DFT results

| Compound | Space group | Functional | Result |
|---|---|---|---|
| NiCo3Cr8S16 | R3m | r²SCAN | ratio of bulk modulus to shear modulus 2.52; P-wave velocity V_P 5.90 km s⁻¹; transverse elastic wave velocity v_t 3.01 km s⁻¹; Debye sound velocity v_D 3.37 km s⁻¹; θ_D 388 K; minimum lattice thermal conductivity 0.99 W/m-K |
| orthorhombic La2Ga3Al2 | Cmcm | r²SCAN | V_zz(Al) -1.01 ×10²¹ V/m²; electric field gradient asymmetry η at the aluminum nucleus 0.14; Al NQCC (absolute value) 3.59 MHz; highest NQR transition frequency for Al 1.07 MHz |
| tetragonal Ta4FePt | P4/mcc | r²SCAN | average partial charge on tantalum by Bader partitioning 0.75 e; average partial charge on iron by Bader partitioning -1.32 e; average partial charge on platinum by Bader partitioning -1.68 e |
| monoclinic Na4Fe2O5 | P21/c | r²SCAN+U | average partial charge on sodium by Bader partitioning 0.87 e; average partial charge on iron by Bader partitioning 1.72 e; average partial charge on oxygen by Bader partitioning -1.38 e |
| cubic Li6CaBr8 | Fm-3m | r²SCAN shifted to the HSE06 gap | direct-transition absorption onset at α = 10 × 10⁴ cm⁻¹ 6.50 eV; α_direct at λ = 589 nm 0.00 per μm; ideal solar conversion efficiency of a 0.5 micron thick PV cell without phonon-assisted absorption 0.0 % |
| monoclinic Rb3Ce2ScS6 | C2/m | r²SCAN+rVV10 | Rb 4p PDOS per atom integrated over occupied states 6.0; VBM-referenced center of mass of the occupied Rb 4p partial DOS -12.05 eV; Ce 5d PDOS per atom integrated over occupied states 1.7; Ce 4f PDOS per atom integrated over occupied states 1.2; VBM-referenced center of mass of the occupied Ce 4f partial DOS -0.35 eV; Sc 3d PDOS per atom integrated over occupied states 1.5 |
| tetragonal CsMnP | P4/nmm | r²SCAN+rVV10 | E_hull 0.0 meV atom⁻¹; E_coh per atom 3.28 eV atom⁻¹; mass per unit volume 4.60 g/cm^3 |
| tetragonal NbZnGaAl | I-4m2 | r²SCAN | abs. cross section per particle volume (small sphere in water, 400–700 nm) 8.9 μm²/μm³; abs. cross section per particle volume (small sphere in water, 700–1350 nm) 6.5 μm²/μm³ |
| triclinic MgFe(CO3)2 | P-1 | r²SCAN+U shifted to the HSE06 gap | static index of refraction (electronic only) 1.73; ion-clamped dielectric constant 3.00; optical constant n at 589 nm 1.75; static electronic birefringence 0.219; birefringence (λ = 589 nm) 0.233; Abbe's number 50 |
| trigonal CsSb(AsO4)2 | P-3 | r²SCAN | E_hull 0.0 meV atom⁻¹; E_coh per atom 4.18 eV atom⁻¹; mass per unit volume 4.33 g/cm^3; ΔH_f (incl. SOC) -1.533 eV atom⁻¹ |
| PbAl2Se2S2 | Cccm | r²SCAN shifted to the HSE06 gap with spin–orbit coupling | static index of refraction (electronic only) 2.64; ion-clamped dielectric constant 6.97; optical constant n at 589 nm 2.93; static electronic birefringence 0.164; birefringence (λ = 589 nm) 0.318; direct-transition absorption onset at α = 1 × 10⁴ cm⁻¹ 2.56 eV |
| hexagonal Ba2Ge5Si3O18 | P-6 | r²SCAN | elastic constant C11 197 GPa; elastic constant C12 71.5 GPa; elastic constant C13 89.0 GPa; elastic constant C33 245 GPa; elastic constant C44 56.5 GPa |